DFT results

Bi<sub>2</sub>ZnTi<sub>5</sub> (I4/mcm) by DFT-r2SCAN -> first-neighbor distance r(Ti–Ti) 2.62 angstrom, first-neighbor distance r(Zn–Zn) 2.62 angstrom, Ti–Zn nearest-neighbor distance 2.73 angstrom, Ti–Bi nearest-neighbor distance 2.80 angstrom
Ir<sub>3</sub>CaBa<sub>4</sub>O<sub>12</sub> (C2/m) by DFT-r2SCAN -> Ir–O nearest-neighbor distance 1.91 angstrom, Ca–O nearest-neighbor distance 2.24 angstrom, Ba–O nearest-neighbor distance 2.78 angstrom
Al<sub>5</sub>CuPdBa (Imm2) by DFT-r2SCAN -> Cu–Al nearest-neighbor distance 2.35 angstrom, Pd–Al nearest-neighbor distance 2.40 angstrom, Ba–Cu nearest-neighbor distance 3.36 angstrom
Zr2CrIr2CuAl2 (P-4m2) by DFT-r2SCAN -> Cu–Al nearest-neighbor distance 2.71 angstrom, Ir–Al nearest-neighbor distance 2.71 angstrom, Zr–Ir nearest-neighbor distance 2.72 angstrom, Zr–Cr nearest-neighbor distance 2.76 angstrom
BiCuO2 (P63/mmc) by DFT-r2SCAN -> Cu–O nearest-neighbor distance 1.80 angstrom, Bi–O nearest-neighbor distance 2.40 angstrom
KVO2Cl (P21/m) by r2SCAN+U -> V–O nearest-neighbor distance 1.64 angstrom, V–Cl nearest-neighbor distance 2.36 angstrom, K–O nearest-neighbor distance 2.67 angstrom
CaFr<sub>2</sub>Cl<sub>4</sub> (I4/mmm) by r2SCAN+rVV10 -> Ca–Cl nearest-neighbor distance 2.68 angstrom, Fr–Cl nearest-neighbor distance 3.50 angstrom
C3H3AgN2O3S (P2_1/c) by r2SCAN+rVV10 -> N–H nearest-neighbor distance 1.02 angstrom, C–H nearest-neighbor distance 1.08 angstrom, C–N nearest-neighbor distance 1.33 angstrom, first-neighbor distance r(C–C) 1.39 angstrom, O–S nearest-neighbor distance 1.46 angstrom, Ag–N nearest-neighbor distance 2.11 angstrom
PuCrRbO<sub>6</sub> (P2<sub>1</sub>) by r2SCAN+U -> Cr–O nearest-neighbor distance 1.63 angstrom, Pu–O nearest-neighbor distance 1.78 angstrom, Rb–O nearest-neighbor distance 2.78 angstrom
C11H10O4 (P-1) by r2SCAN+rVV10 -> H–O nearest-neighbor distance 1.02 angstrom, C–H nearest-neighbor distance 1.08 angstrom, C–O nearest-neighbor distance 1.23 angstrom, first-neighbor distance r(C–C) 1.34 angstrom
Ga<sub>2</sub>Ag<sub>2</sub>Sr (P4/nmm) by DFT-r2SCAN -> Ag–Ga nearest-neighbor distance 2.62 angstrom, Sr–Ag nearest-neighbor distance 3.42 angstrom
Au<sub>4</sub>RuSc<sub>5</sub> (P4/mmm) by DFT-r2SCAN -> Sc–Ru nearest-neighbor distance 2.79 angstrom, Sc–Au nearest-neighbor distance 2.91 angstrom
PdRhMgSb (F-43m) by DFT-r2SCAN -> Mg–Pd nearest-neighbor distance 2.77 angstrom, Mg–Rh nearest-neighbor distance 2.77 angstrom, Rh–Sb nearest-neighbor distance 2.77 angstrom
Rb2LiTiBr6 (C2/m) by r2SCAN+U+rVV10 -> Ti–Br nearest-neighbor distance 2.58 angstrom, Li–Br nearest-neighbor distance 2.66 angstrom, Rb–Br nearest-neighbor distance 3.63 angstrom
SnMoO4 (Cmmm) by DFT-r2SCAN -> Mo–O nearest-neighbor distance 2.02 angstrom, Sn–O nearest-neighbor distance 2.07 angstrom
RhRb<sub>2</sub>Cl<sub>2</sub>F<sub>4</sub> (I4/mmm) by DFT-r2SCAN -> Rh–F nearest-neighbor distance 1.91 angstrom, Rh–Cl nearest-neighbor distance 2.33 angstrom, Rb–F nearest-neighbor distance 3.19 angstrom
Gd<sub>4</sub>O<sub>7</sub>BCl (P2<sub>1</sub>/c) by DFT-r2SCAN -> B–O nearest-neighbor distance 1.37 angstrom, Gd–O nearest-neighbor distance 2.23 angstrom, Gd–Cl nearest-neighbor distance 2.93 angstrom
K2RaPb4 (C2/c) by DFT-r2SCAN -> first-neighbor distance r(Pb–Pb) 3.11 angstrom, K–Pb nearest-neighbor distance 3.58 angstrom, Ra–Pb nearest-neighbor distance 3.84 angstrom
RbPuAs<sub>2</sub>O<sub>8</sub> (C2/m) by r2SCAN+U -> As–O nearest-neighbor distance 1.63 angstrom, Pu–O nearest-neighbor distance 2.12 angstrom, Rb–O nearest-neighbor distance 3.26 angstrom
PdMnAs (Pnma) by DFT-r2SCAN -> Pd–As nearest-neighbor distance 2.48 angstrom, Mn–As nearest-neighbor distance 2.66 angstrom
Ir<sub>2</sub>Ca<sub>2</sub>Sb (C2/c) by DFT-r2SCAN -> first-neighbor distance r(Ir–Ir) 2.52 angstrom, Ir–Sb nearest-neighbor distance 2.65 angstrom, Ca–Ir nearest-neighbor distance 3.07 angstrom
Ag<sub>2</sub>SrTeSe<sub>4</sub> (Imma) by r2SCAN+rVV10 -> Ag–Se nearest-neighbor distance 2.76 angstrom, Te–Se nearest-neighbor distance 2.83 angstrom, Sr–Se nearest-neighbor distance 3.01 angstrom
Al<sub>3</sub>Au<sub>2</sub>Y (P6/mmm) by DFT-r2SCAN -> Au–Al nearest-neighbor distance 2.66 angstrom, Y–Au nearest-neighbor distance 3.17 angstrom
InPtRh<sub>2</sub> (P4/mmm) by DFT-r2SCAN -> Rh–In nearest-neighbor distance 2.77 angstrom, Rh–Pt nearest-neighbor distance 2.77 angstrom
Cd<sub>2</sub>Ba<sub>2</sub>Sb<sub>3</sub> (C2/m) by r2SCAN+rVV10 -> first-neighbor distance r(Sb–Sb) 2.84 angstrom, Cd–Sb nearest-neighbor distance 2.89 angstrom, Ba–Sb nearest-neighbor distance 3.45 angstrom
Bi<sub>2</sub>AuCuEu<sub>2</sub> (P3m1) by r2SCAN+rVV10 -> Cu–Bi nearest-neighbor distance 2.75 angstrom, Au–Bi nearest-neighbor distance 2.79 angstrom, Eu–Au nearest-neighbor distance 3.20 angstrom, Eu–Cu nearest-neighbor distance 3.23 angstrom
PbO2 (C2/m) by DFT-r2SCAN -> Pb–O nearest-neighbor distance 2.15 angstrom
(NH4)2ZnF4 (P21/c) by r2SCAN+rVV10 -> N–H nearest-neighbor distance 1.03 angstrom, H–F nearest-neighbor distance 1.73 angstrom, Zn–F nearest-neighbor distance 2.02 angstrom
Sn<sub>5</sub>GeTe<sub>7</sub> (C2/m) by r2SCAN+rVV10 -> Ge–Te nearest-neighbor distance 2.84 angstrom, Sn–Te nearest-neighbor distance 2.94 angstrom
PdHgTl<sub>2</sub>F<sub>6</sub> (Fm-3m) by DFT-r2SCAN -> Pd–F nearest-neighbor distance 2.14 angstrom, Hg–F nearest-neighbor distance 2.27 angstrom, Tl–F nearest-neighbor distance 3.12 angstrom
Fe<sub>4</sub>TiHf (F-43m) by DFT-r2SCAN -> first-neighbor distance r(Fe–Fe) 2.45 angstrom, Hf–Fe nearest-neighbor distance 2.87 angstrom, Ti–Fe nearest-neighbor distance 2.87 angstrom
Ca3ScIn4 (P4/mmm) by DFT-r2SCAN -> Sc–In nearest-neighbor distance 3.10 angstrom, Ca–In nearest-neighbor distance 3.30 angstrom